First-principles data

Compound	Symmetry	Case	Functional	Remark	Result
dangling bond on a Ge atom bonded to three O, with H added, near the interface of GeO2 on Ge(110)	-	2.0 Å into the a-GeO2 from interface 2	HSE06	one site in one model; a lower structure may be missing; its rebonding leaves an atom further out short of a bond; not checked against measurements	E_b (>0 bound) vs. interstitial H at 5.6 Å in a-GeO2, E_F = E_CBM(Ge) 1.60 eV
zb-AlN:Sr,Zr with Sr on 8.33% and Zr on 8.33% of cation sites	-	fully relaxed Al40Sr4Zr4N48 supercell, one special quasi-random structure	r2SCAN+rVV10	-	effective coordination number of aluminum 4.0; average length of bonds to Al 1.907 Å; effective coordination number of zirconium 4.0; average length of bonds to Zr 2.071 Å; effective coordination number of strontium 4.0; average length of bonds to Sr 2.389 Å
c-BN	-	beryllium–carbon defect pair (BeB–CN), charge -1, spin 1/2, about C3v symmetry, nucleus: B with 4 N at 1.55 to 1.57 Å, 3.83 Å from the atom with the most spin, mean of 3 alike	HSE06	in a test radical the isotropic part was over 25% off the all-electron value	principal ¹¹B hyperfine coupling constant of smallest magnitude 2.26 MHz; principal ¹¹B hyperfine coupling constant with the second-largest absolute value 2.29 MHz; boron-11 HFC principal value (largest in magnitude) 5.26 MHz; core-polarization correction to the ¹¹B Fermi-contact hyperfine coupling -0.50 MHz
periclase (MgO)	-	hafnium at the magnesium position (HfMg), charge +1, spin 1/2, about D4h symmetry, nucleus: O with 5 Mg at 2.07 to 2.14 Å and 1 Hf at 2.17 Å, 2.17 Å from the atom with the most spin, mean of 4 alike	r2SCAN on HSE06 geometries	in a test radical the isotropic part was over 25% off the all-electron value	¹⁷O isotropic hyperfine coupling constant -6.72 MHz; A_dip(¹⁷O) (A∥ = A_iso + 2A_dip) -7.17 MHz
3C-SiC	-	native silicon interstitial (Si_i), 3C polytype, charge 0, C2v symmetry, local vibrational mode: the 2nd highest of 4, mostly of atoms other than the defect's Si	r2SCAN	may lie within the host's longitudinal optical band	vibrational frequency in the harmonic approximation 994 cm⁻¹; ω_harm (defect ²⁸Si → ³⁰Si) 992 cm⁻¹
diamond-cubic Ge	Fd-3m	P on Ge's site next to Sn on Ge's site, at the measured lattice, charge +1, C3v symmetry, local vibrational mode: the highest of 2, 2-fold degenerate	r2SCAN	-	vibrational frequency in the harmonic approximation 340 cm⁻¹; harmonic frequency calculated in the 64-atom host supercell with one k-point 339 cm⁻¹
shorted Hf0.5Zr0.5O2-based FeCAP (Pca21 phase, (111) orientation) with Pt(111) electrodes	-	6 cation planes thick, ordered alloy, fcc Pt strained to fit the film, abrupt single-domain model, polarization counted from cubic fluorite, polarized from bottom to top, with one O vacancy just above cation plane 1 from the bottom (by its place in the cubic fluorite), on a site that is threefold in the bulk, one per 45 Å², neutral cell, planes counted from the interface that the polarization points away from	r2SCAN+rVV10	not checked against measurements; an electrode reconstructed; the vacancy moved to another sort of site, and these values are for that one	change in band position relative to the Fermi level in cation plane 1 on introducing the defect -0.24 eV; change in band position relative to the Fermi level in cation plane 2 on introducing the defect -0.28 eV; change in band position relative to the Fermi level in cation plane 3 on introducing the defect -0.19 eV; change in band position relative to the Fermi level in cation plane 4 on introducing the defect -0.14 eV; change in band position relative to the Fermi level in cation plane 5 on introducing the defect -0.11 eV; change in band position relative to the Fermi level in cation plane 6 on introducing the defect -0.08 eV
Hf(HCl)(NH2)Cl* → Hf(NH2)Cl* + HCl* on Hf/N-terminated HfN(100)	-	-	harmonic transition-state theory on RPBE//rev-vdW-DF2	freeing the products takes more than this barrier; a reactant or product has no intact minimum; further bonds break past the saddle	log10(k_1/s⁻¹), forward step, T = 200 °C 12.1; log10(k_1/s⁻¹), forward step, T = 300 °C 12.2; log10(k_1/s⁻¹), forward step, T = 400 °C 12.2
the reaction ZrBr4(g) + 4 SiH3N(CH3)2(g) → ZrSi2(s) + 4 CH3NCH2(g) + 2 SiBr2(g) + 8 H2(g)	-	-	rev-vdW-DF2	this method missed its lab check, putting depositions too far uphill	ΔE_rxn (electronic) 8.60 eV; Δ_rG at 200 °C, p_i = 1 bar for every gas 2.17 eV; Δ_rG at 300 °C, p_i = 1 bar for every gas 1.05 eV; Δ_rG at 400 °C, p_i = 1 bar for every gas -0.09 eV
the product complex of the gas-phase ligand exchange InHCl2 + SiH4 → InH2Cl + SiH3Cl	-	singlet	ωB97M-V//ωB97X-D3(BJ)	not checked against measurements	enthalpy minus the summed enthalpies of the isolated reactants, all at 298 K -11.4 kJ mol⁻¹
F-decorated V_N near the interface between HfO2 and GaN(0001)	-	depth 1.5 Å in the GaN, Ga-polar (0001) face against HfO2, interface 1	r2SCAN	one site in one model; includes a wider rearrangement of the stack; its depth differs with its charge; the same calculation in HSE06 missed its lab check	E(+2/0) − E_V, with E_V of GaN 1.98 eV
cleavage of the Zr–O bond by H2SO4 in water for the Zr(OH)3-OZr(OH)3 cluster model of ZrO2	-	3 additional explicit water molecules, 1 M preassociated etchant, incoming ligand binds to the metal first	ωB97M-V/C-PCM//B3LYP-D4	this method missed its lab check; in ωB97M-V/SMD it lies below a neighboring minimum, so is no barrier from that side; includes the metal's uptake of water; the metal may hold too few waters; forms with a further bridge, which can be much lower, were left out	ΔG(TS3, H transfer) vs. separated reactants at 25 °C -171.6 kJ mol⁻¹
hydroxylated monoclinic HfO2(-111), with 2.3 terminal OH and 2.3 bridging OH per nm²	-	band of the torsion of OH bonded to Hf (one mode per cell) at the reacting site before the step O-H* + Ru(EtCp)(dmpd) → O-Ru(EtCp)* + Hdmpd (dmpd = 2,4-dimethylpentadienyl), 1.3 nm² cell	PBEsol	such values missed their lab check in r2SCAN+rVV10	vibrational frequency in the harmonic approximation 537 cm⁻¹
isolated slab with 5 metal-atom layers built from bulk ferroelectric Pca21 Hf0.5Zr0.5O2 in the (111) orientation	-	polarization along c, alternating Hf and Zr planes, 2 F⁻ adsorbed on the positive surface and as many O replaced by F on the negative surface per 45 Å² cell	r2SCAN+rVV10	not checked against measurements; includes the effect of the field from its faces' net charge	excess energy normalised to surface area, averaged over both sides, taking the crystal and free HF and H2O at 0 K as zero 0.575 J m-2; energy above the monoclinic bulk (space group P21/c), with HF and H2O referenced to the free molecules at 0 K 201.6 meV per cation
Ir	Fm-3m	random distribution of W on the Ir sublattice, mean over directions with stationary atoms, 5.8 defects for every 100 sites of the host lattice	r2SCAN + Kubo-Greenwood on PBEsol geometries	spin-orbit coupling, which is left out, would probably raise it	ρ_0 13.6 micro-ohm cm; specific residual resistivity of the defects ρ_0/c 2.4 μΩ cm per % of sites
amorphous Ga-Zn oxide (Ga:Zn = 5:1)	-	O atom (of a hydroxyl; neighbours Ga at 1.87 Å (which has 4 O), Ga at 2.19 Å (5 O); H at 0.972 Å; 0.97 Å from the defect) at interstitial H (charge +1; as a hydroxyl; nearest metals Ga at 2.3 Å, Ga at 2.8 Å, Ga at 2.9 Å, Zn at 2.9 Å and Ga at 3.1 Å), 1 eV broadening, energy scale calibrated to ZnO's measured peak	r2SCAN with half a core hole	not checked against measurements; a learned potential made the glass	O K-edge XANES peak height (absolute cross section, peak 1 of 2) 1.25 Mb; peak absorption cross section at the oxygen K edge (2nd peak out of 2) 1.25 Mb
beta-Si3N4	P6_3/m	boron–silicon defect pair (BSi–SiN), on N bonded to 3 Si at 1.73 Å on average, magnetization 0 μB per cell at charge +2 and 1 μB per cell at charge +1	r2SCAN + one-dimensional multiphonon theory with HSE06 coupling	from an extrapolated curve; other routes probably dominate; such values missed their lab check badly, and real capture can be far faster	direct multiphonon electron capture cross-section at 300 K, charge state +2 3.7e-24 cm²
Ga3AlP4	P-43m	lithium at the aluminum position (LiAl), atomically ordered alloy	DD-RSH-CAM	-	nearest-neighbour Li–P distance, charge state -2 2.34 Å; Li off-site displacement, q = -2 0.01 Å
gaseous SiClBrI2	-	name: bromochlorodiiodosilane	binary-encounter-Bethe (BEB) theory on G0W0 levels//ωB97X-D3(BJ)	not checked against measurements	electron kinetic energy at the ionisation cross-section peak (E_peak) 58 eV
RuSi	Pm-3m	Re migration by the vacancy mechanism, on Ru's site, paired with a vacancy of Ru	RPBE on r2SCAN geometries	not checked against measurements; activation energies built on it missed their lab check	3D migration barrier 4.01 eV; highest saddle-point energy for solute jumps, relative to the most stable solute–vacancy pair 4.01 eV
clean Co(0001)	-	reaction OMe* → H2C=O* + H* (ligand's decomposition on a metal; following MeOH → OMe* + H), 0.84 nm² slab cell	r2SCAN+rVV10	not checked against measurements	reaction energy (ΔE_rxn) 0.60 eV; reaction energy to the product at the most stable site found 0.45 eV
α-cristobalite SiO2(101) with a single-silanol density of 4.9 nm⁻²	-	gain peak (mostly the O-H stretch of weakly hydrogen-bonded OH bonded to Si; the higher in wavenumber of 2 such) in the infrared difference spectrum (after less before, reacting groups only, field normal to the surface, 20 cm-1 line width) of the step O-MoCl4* + BEt3 → O-MoEtCl3* + BEt2Cl (earlier: MoCl5 binds at O-H and loses Cl as HCl), lateral cell size 1.6 nm²	r2SCAN+rVV10	such values missed their lab check in r2SCAN+rVV10; the product may have lower forms	vibrational frequency in the harmonic approximation 3762 cm⁻¹
gaseous AsH(iPr)	-	name: hydrido(isopropyl)arsenic	binary-encounter-Bethe (BEB) theory on G0W0 levels//ωB97X-D3(BJ)	this method missed its lab check	maximum total electron-impact ionization cross section 13.6 Å²
cubic InP	F-43m	native phosphorus interstitial (P_i), spin magnetic moments of 0 and 1 μB in charge states +3 and +2, respectively	DD-r2SCAN	one charge is never the lowest (negative U); such values missed their lab check	vertical emission energy for radiative capture of an electron by the defect in charge state +3 0.51 eV; vertical hole photoionization energy of the defect in charge state +3 0.97 eV
Al(CH3)2Cl* → Al(CH3)Cl* + CH3* on the (111) face of Al3Sc, Al/Sc-terminated, with 7.7 Br nm⁻² preadsorbed	-	simulation cell of 1.16 nm² in the surface plane	r2SCAN+rVV10//rev-vdW-DF2	the same calculation in rev-vdW-DF2 missed its lab check on clean surfaces' barriers	E_a from the adsorbed reactant 1.72 eV; E_a,app (from the gas-phase reactant) 1.18 eV
cubic diamond (C)	-	germanium–carbon defect pair (Ge_C–C_i), charge -1, spin 1/2, about Cs symmetry, nucleus: Ge with 5 C at 1.80 to 2.08 Å, part of the defect, 2.43 Å from the atom with the most spin	DD-PBE0 on HSE06 geometries	-	germanium-73 quadrupole coupling constant (QCC) 24.7 MHz; integrated spin magnetization in the atom's Voronoi volume 0.003 electrons
ring opening of adsorbed cyclo[CCCCHCH] to adsorbed CCHCHCC on the mixed Si/Ti-terminated Ti5Si3(0001) surface	-	-	RPBE//rev-vdW-DF2	not checked against measurements; the program warned about an electronic state	surface reaction energy ΔE, each adsorbate in its own cell 0.93 eV
the aqueous cleavage of the Si-As bond of SiF3-AsH2 (a cluster model of arsenic-doped silicon) by OH⁻	-	3 further explicit waters, etchant at 1 mol/L, associative path	ωB97M-V/C-PCM//B3LYP-D4	this method missed its lab check	Gibbs free energy of association of the separated reactants into the reactant complex at 25 °C 46.0 kJ mol⁻¹; Gibbs energy change from the separated reactants to the first intermediate (adduct) at 25 °C -75.6 kJ mol⁻¹; free energy of the second transition state (Si–As bond breaking) relative to the isolated reactants at 25 °C -43.1 kJ mol⁻¹; relative Gibbs energy ΔG of INT2 (bond cleaved, incoming group bound to the central atom, 25 °C, separated reactants as zero) -55.8 kJ mol⁻¹; ΔG(isolated reactants → IM3) at 25 °C (bond broken and new group on the center in IM3) -40.9 kJ mol⁻¹; ΔG of the product complex vs. separated reactants (25 °C) -156.7 kJ mol⁻¹
bare ZrN(100)	-	ordered monolayer of the thiol C6H6S (R-SH → RS* + ½ H2, R = phenyl), 4.77 molecules per nm², 2 per cell	rev-vdW-DF2	-	average number of bonds to the surface 2 per molecule; bond length ⟨r(S_mol–Zr_surf)⟩ 2.76 Å
amorphous oxide of In and Zn in the atomic ratio 1:2	-	In atom (bonded to 6 O; 3.95 Å from the defect) at interstitial H (charge +1; as a hydroxyl; nearest metals Zn at 2.3 Å, Zn at 2.4 Å, In at 2.5 Å, Zn at 2.5 Å and Zn at 2.6 Å)	r2SCAN	not checked against measurements; a learned potential made the glass; without the cell's charged background, about 0.2 eV higher per unit of positive charge; with the core hole its sign may differ	In 1s binding energy shift without final-state effects, relative to the In average in the defect-free film 0.03 eV; defect-induced initial-state shift in the In 1s binding energy of the same atom 0.07 eV
GaAs (111)B (clean, 2x2 reconstruction)	-	neutral O atom on As's site, 1.66 nm² slab cell	rev-vdW-DF2//r2SCAN+rVV10	r2SCAN+rVV10 missed its lab check; includes a rearrangement of the surface	segregation energy from the fifth atomic layer to a threefold site in the top atomic layer (negative if favorable) -0.71 eV; segregation energy, E(atomic layer 3) − E(atomic layer 5) -0.41 eV
hexagonal GeO2	-	vacancy on the oxygen sublattice (VO), total magnetization (μB): 1 for q = +1, 0 for q = 0, metastable minimum for q = 0	HSE06	one charge is never the lowest (negative U)	charge-state transition level (+1/0) referenced to the VBM 3.65 eV; charge-state transition level (+1/0) under the CBM 1.94 eV